Calculated properties

orthorhombic Hf2NSe (Pmm2), on the lattice of Hf2NS
functional: LDA
density of states within about 0.2 eV of the Fermi energy: 0.453 states/eV per atom
average electron speed at the Fermi level: 4.039 10⁵ m/s